First-principles data

ωB97M-V//r2SCAN+rVV10 gives the reaction [C2H3O2]* + Ru(tmm)(CO)3 → [C2H3O2]Ru(tmm)(CO)2* + CO (Ru(tmm)(CO)3 = tricarbonyl(trimethylenemethane)ruthenium) at a full inhibitor layer of acetic acid (bound by AcOH + OH* → C2H3O2* + H2O; 4.5 per nm²) on monoclinic ZrO$_2$($\bar{1}$11), hydroxylated (4.5 bridging OH per nm²) (1.33 nm² surface unit cell) (remark: not checked against measurements) a transition-state energy relative to the separated reactants of 1.06 eV, an energy barrier with respect to the adsorbed state of 1.89 eV, a reaction energy with the products still adsorbed, referenced to the separated reactants of 0.54 eV and a net reaction energy with reactants and products at infinite separation of 0.99 eV.

LAK on r2SCAN geometries predicts that an O atom (bonded to 1 In and 3 Zn; 2.73 Å from the defect) at interstitial H (charge -1; as H on metal; nearest metals Zn at 1.6 Å, Zn at 1.7 Å, Zn at 2.7 Å, Zn at 2.7 Å and Zn at 2.8 Å) in amorphous indium zinc oxide with an atomic In:Zn ratio of 1:5 (remark: such values missed their lab check; a learned potential made the glass; usually not the lowest form at this charge) has an electric quadrupole coupling constant C_Q of the O-17 nucleus of -1.59 MHz.

RPBE//rev-vdW-DF2 predicts that Ru(tmm)(CO)3 adsorbed on Ru(0001) (tmm: trimethylenemethane) (remark: the same calculation in rev-vdW-DF2 missed its lab check; some starts fell apart, so it may be short-lived) has an energy of adsorption (negative = exothermic) of -1.07 eV and an energy of formation from Ru(s), CH$_4$(g), H$_2$O(g) and H$_2$(g) of 9.73 eV.

optB88-vdW on rev-vdW-DF2 geometries predicts that an ordered monolayer of the thiol C12H23F3S (R-SH → RS* + H*, R = 12,12,12-trifluorododecyl, H* on a surface anion) on clean anatase TiO$_2$(101) surface (molecules packed at 3.45 per nm², 2 to a cell) (remark: not checked against measurements; protons moved, so the layer isn't quite the equation's product) has an average reaction energy per adsorbate (uncoated surface and gas as reference, negative = favourable) of -2.21 eV.

rev-vdW-DF2//r2SCAN+rVV10 predicts that the reaction Mo(CO)6 → Mo(CO)5* + CO at a full inhibitor layer of 1,2,4-triazole (bound by triazole + OH* → C2H2N3* + H2O; 2.7 per nm²), less one molecule per cell, on non-crystalline Al$_2$O$_3$ with 7.2 surface OH groups per square nanometer (1.11 nm² surface unit cell) (remark: not checked against measurements; one patch of a glass that a learned potential made; the slab has a lower form) has a transition-state energy relative to the separated reactants of 0.77 eV, an energy barrier with respect to the adsorbed state of 1.24 eV, a reaction energy with the products still adsorbed, referenced to the separated reactants of 0.27 eV and a net reaction energy with reactants and products at infinite separation of 0.52 eV.

PBEsol on r2SCAN geometries predicts that an extra Cu atom in amorphous Ge2As3Se5 (mean over cells' lowest sites) (remark: not checked against measurements; a learned potential made the glass; the guest binds to a flaw of the glass in some cells; charge or spin leaves the guest in some cells) has a (+1/0) thermodynamic transition level above the valence band edge of 0.70 eV and a (0/-1) thermodynamic transition level above the valence band edge of 0.71 eV.

PBEsol on r2SCAN geometries predicts that Zn on Zr's site in ZrN [Fm-3m] (rich limits set by the pure elements or spontaneous vacancies, ignoring other compounds) (remark: not checked against measurements) has a dissolution energy of Zn from bulk Zn (Zr-rich) of 3.60 eV and a dissolution energy of Zn from bulk Zn (N-rich) of 0.63 eV.

PBEsol (partly with r2SCAN force constants) + T-matrix and Boltzmann transport predicts that the Cl interstitial in Si (net charge +1 per defect, number density 1 x 10^20/cm^3, scattering by free charge carriers excluded) (remark: the same calculation in r2SCAN missed its lab check on dopants that give free carriers; from a small supercell, whose images affect the defect strongly; rough, as an atom is too loosely held to be harmonic) has a suppression of the phonon thermal conductivity at room temperature of 41 % and an increase in thermal resistivity at room temperature of 5.2 m K/kW.

DFT-HSE06 gives V_O with 2 added F near the a-HfO$_2$/a-InGa$_3$Zn$_2$O$_8$ interface (1.4 Å deep in a-InGa$_3$Zn$_2$O$_8$, measured from interface 1) (remark: one site in one model; shallow levels aren't counted) an only stable charge state within the gap of amorphous InGa$_3$Zn$_2$O$_8$ of 0.00 e.

transition-state theory on optB88-vdW//r2SCAN+rVV10 predicts that the reaction [C2H5O]* + MoCl5 → Cl* + [C2H5O]MoCl4 at a full inhibitor layer of ethanol (bound by EtOH + OH* → C2H5O* + H2O; 3.4 per nm²), less one molecule per cell, on native oxide of molybdenum, modeled as amorphous MoO$_3$ with 4.1 OH per nm² (A = 1.46 nm², P = 10 Pa) (remark: not checked against measurements; one patch of a glass that a learned potential made; with estimated vibrations) has a log10 of the first-order rate constant for reaction of the adsorbed species, in s⁻¹, at 400 °C of 6.8.

r2SCAN+rVV10//rev-vdW-DF2 predicts that the step Si$_2$H$_6$* + F* → SiH$_3$SiH$_2$* + HF* on Mo(110) with a preadsorbed F coverage of 7.1 nm⁻² (1.12 nm² surface supercell) (remark: the same calculation in rev-vdW-DF2 missed its lab check on clean surfaces' barriers; the layer rearranges into a higher form than its reference, and a lower one may exist; an adsorbate has partly split; an adsorbed state may be short-lived; it may split as it lands) has a reaction barrier referenced to the separately adsorbed reactants of 1.86 eV.

unimolecular rate theory on ωB97M(2)//PBE0-D3(BJ) predicts that gaseous CH2CHCHCH2 (10 Pa in 100 Pa of N2) (remark: the same calculation in ωB97M-V missed its lab check on main-group rates; faster routes may be missing) has a lg(k$_{upper}$ / s⁻¹) at 100 °C, one-step unimolecular decomposition, sum over channels of -41.7, a lg(k$_{upper}$ / s⁻¹) at 200 °C, one-step unimolecular decomposition, sum over channels of -29.2, a lg(k$_{upper}$ / s⁻¹) at 300 °C, one-step unimolecular decomposition, sum over channels of -21.0 and a lg(k$_{upper}$ / s⁻¹) at 400 °C, one-step unimolecular decomposition, sum over channels of -15.2.

transition-state theory with Eckart tunneling on ωB97M-V//ωB97X-D3(BJ) predicts that the gas-phase abstraction Ir(EtCp)(cod) + H → Ir(cyclo[CH2CH2CHCHCH2CHCHCH])(EtCp) + H2 (cod: 1,5-cyclooctadiene) (remark: not checked against measurements) has a log10 of the reaction efficiency k/k$_{coll}$ at 100 °C in the high-pressure limit of -4.4, a log10 of the reaction efficiency k/k$_{coll}$ at 200 °C in the high-pressure limit of -4.0, a log10 of the reaction efficiency k/k$_{coll}$ at 300 °C in the high-pressure limit of -3.7 and a log10 of the reaction efficiency k/k$_{coll}$ at 400 °C in the high-pressure limit of -3.5.

rev-vdW-DF2 gives solid Ca(tmeda)(C2H12B2N)2 (C2H12B2N has SMILES [BH3-][N+]([BH3-])(C)C) (4 formula units per primitive cell of the P21/c molecular crystal) (remark: this method missed its lab check on differences between like compounds; this functional's sublimation energies depend on the pseudopotentials) a sublimation energy at 0 K without ZPE of 132.0 kJ mol⁻¹, an enthalpy of sublimation at 298 K, estimated as the static sublimation energy minus 2RT of 127.0 kJ mol⁻¹, a cohesive energy of the crystal relative to unrelaxed molecules of 137.0 kJ mol⁻¹ and a molecular relaxation energy (gas-phase minimum minus isolated molecule at its crystal geometry) of -5.0 kJ mol⁻¹.

DFT-HSE06 gives a Si atom (bonded to 1 H at 1.47 Å and 3 O at 1.61 to 1.63 Å; 3.6 Å into the amorphous SiO2 from the interface) in a stack of (001)Si/SiO$_2$ structure at 1.5% equibiaxial compressive strain (remark: one small model of the interface) a ground-state intrinsic atomic orbital (IAO) charge on the silicon atom of 1.59 e.

DFT-r2SCAN gives the Σ3 (112)[1$\bar{1}$0] symmetric tilt CSL boundary in CsCl-type IrAl with Ir substituted by Mn (on the Ir site under the strongest compression, 1 solute/0.88 nm²) (remark: not checked against measurements) a solute segregation energy, referenced to a substitutional site in bulk IrAl (negative values favour segregation) of 0.34 eV.